DFT results

At the HSE06 level, near-interface oxygen vacancy in a-La$_{2}$O$_{3}$/a-SiO$_{2}$ (6.0 Å from interface 1 on the amorphous SiO$_{2}$ side) (remark: one site in one model; this method missed its lab check) shows an ε(+2/0) − E$_{VBM}$, a-La$_{2}$O$_{3}$ of 0.30 eV.